CsNdZnTe<sub>3</sub> [Cmcm, no. 63] by r2SCAN+rVV10 → decomposition energy (negative if stable) -7 meV per atom
Hf3C2O [C2/m] by r2SCAN+rVV10 (remark: with spin-orbit coupling) → decomposition energy (negative if stable) 41 meV per atom
Gd2S3-type Sc2O3 [Pnma] by r²SCAN → decomposition energy (negative if stable) 164 meV per atom
TlSeS [C2, no. 5] by r2SCAN+rVV10 (remark: with spin-orbit coupling) → decomposition energy (negative if stable) 59 meV per atom
LuBiS3 [R3c] by r²SCAN (remark: with spin-orbit coupling) → decomposition energy (negative if stable) 37 meV per atom
Th<sub>3</sub>OsPt<sub>2</sub> [Pnma, no. 62] by r²SCAN (remark: with spin-orbit coupling) → decomposition energy (negative if stable) 36 meV per atom
LaPt<sub>8</sub>As<sub>2</sub> [C2/m, no. 12] by r²SCAN (remark: with spin-orbit coupling) → decomposition energy (negative if stable) 57 meV per atom
Cs<sub>2</sub>TlMgBr<sub>6</sub> [Fm-3m, no. 225] by r2SCAN+rVV10 → decomposition energy (negative if stable) 62 meV per atom
Bi<sub>6</sub>IO<sub>12</sub> [R-3, no. 148] by r2SCAN+rVV10 (remark: with spin-orbit coupling) → decomposition energy (negative if stable) 52 meV per atom
CsTlO2 [P63/mmc] by r2SCANh (remark: with spin-orbit coupling) → decomposition energy (negative if stable) 41 meV per atom
MgCrVO<sub>4</sub> [Imma, no. 74] by r2SCAN+U → decomposition energy (negative if stable) 4 meV per atom
Ca<sub>3</sub>HgO<sub>4</sub> [Pmmn, no. 59] by r2SCAN+rVV10 (remark: with spin-orbit coupling) → decomposition energy (negative if stable) 165 meV per atom
SiS (silicon(II) sulfide) [Pnma, no. 62] by optB86b-vdW → decomposition energy (negative if stable) 205 meV per atom, DOS at the Fermi level 0.03 per eV per atom
IrO<sub>2</sub> (iridium(IV) oxide) [Pa-3, no. 205] by r²SCAN (remark: with spin-orbit coupling) → decomposition energy (negative if stable) 91 meV per atom
AuGaSe2 [Cc] by rev-vdW-DF2 (remark: with spin-orbit coupling) → decomposition energy (negative if stable) 47 meV per atom